DFT results

Calculations on a Ga atom (bonded to 5 O at 1.86 to 2.28 Å) in amorphous In-Ga-Zn-O (In:Ga:Zn = 1:4:1) (pristine structure from quench run 1) with HSE06 on r2SCAN geometries (remark: such values missed their lab check; a learned potential made the glass) yield a quadrupole coupling C_Q of ⁷¹Ga of -10.0 MHz.

With HSE06 on r2SCAN geometries, we obtain for a Ga atom (with a share of the trapped electrons; neighbours O at 1.87, 1.88 and 1.92 Å; nearest metal Ga at 2.57 Å; 1.5 Å from the defect) at an O vacancy (charge 0; the missing O was bonded to 2 Ga and 2 Zn; nearest metals Ga at 1.5 Å, Ga at 1.6 Å, Zn at 2.5 Å, Zn at 3.3 Å and Zn at 3.6 Å) in low-density non-crystalline InGaZnO<sub>4</sub> (mass density 5.24 g/cm³) (remark: such values missed their lab check; a learned potential made the glass) a quadrupole coupling C_Q of ⁷¹Ga of 21.6 MHz and a field-gradient asymmetry η of 0.70.

Calculations on a Ga atom (bonded to 4 O; 3.16 Å from the defect) at an O vacancy (charge +2; the missing O was bonded to 2 Ga and 1 Zn; nearest metals Ga at 1.9 Å, Ga at 2.0 Å, Zn at 2.2 Å, Zn at 3.1 Å and Ga at 3.2 Å) in amorphous ternary oxide containing gallium and zinc in a mole ratio of 1 to 1 with LAK on r2SCAN geometries (remark: such values missed their lab check; a learned potential made the glass) yield a quadrupole coupling C_Q of ⁷¹Ga of -14.1 MHz.

Calculations on a Ga atom (bonded to 4 O; 3.38 Å from the defect) at interstitial H (charge +1; as a hydroxyl; nearest metals Ga at 2.3 Å, Zn at 2.4 Å, Ga at 3.3 Å, Zn at 3.3 Å and Zn at 3.4 Å) in amorphous In-Ga-Zn-O (In:Ga:Zn = 1:3:2) with DFT (r2SCAN) (remark: such values missed their lab check; a learned potential made the glass) yield a quadrupole coupling C_Q of ⁷¹Ga of 7.3 MHz and a field-gradient asymmetry η of 0.72.